Crystal, System, Method, Remark, Precursor-state adsorption energy before reaction (negative = bound) [eV], Reaction energy with both reactants and products at infinite separation [eV], "E(adsorbed products) − E(separated reactants), before desorption [eV]", Energy needed to release the adsorbed product into the gas phase [eV]
α-cristobalite SiO2(101) with 4.9 single silanols per nm², "reaction O-ZnMe* + H → O-Zn(CH2)* + H2 (hydrogen abstraction by a radical; following O-H* + ZnMe2 → O-ZnMe* + CH4; the grafted Zn is bonded to one O of the surface), 1.63 nm² cell", r²SCAN+rVV10, not checked against measurements, -0.09, -0.16, -0.25, 0.09